Computed values

formula  method  remark  result
the reaction RhH(PF3)2* → Rh(PF3)2* + H* on Si-terminated MnP-type RhSi(011) (axes b < a < c)  rev-vdW-DF2  -  Rh-H separation at the saddle point for the dissociating bond 2.26 Å; imaginary frequency of the transition state (magnitude, rigid slab) 434 cm-1; net adsorbate charge at the transition state from Bader analysis -0.46 e; ZPE correction to E_a,fwd -0.06 eV
surface reaction RhH(CO)2(ads) + H(ads) → Rh(CO)2(ads) + H2(ads) on Rh(111)  rev-vdW-DF2  the barrier may be too low, as DFT didn't follow the whole path  Rh-H separation at the saddle point for the dissociating bond 2.37 Å; H–H distance of the newly forming bond in the transition structure 1.06 Å; imaginary frequency of the transition state (magnitude, rigid slab) 260 cm-1; net adsorbate charge at the transition state from Bader analysis 0.03 e; ZPE correction to E_a,fwd -0.04 eV
RhH(CO)2* dissociation to Rh(CO)2* + H* on the RhAl(110) surface exposing both Al and Rh  rev-vdW-DF2  -  Rh-H separation at the saddle point for the dissociating bond 2.23 Å; imaginary frequency of the transition state (magnitude, rigid slab) 416 cm-1; net adsorbate charge at the transition state from Bader analysis -1.16 e; ZPE correction to E_a,fwd -0.06 eV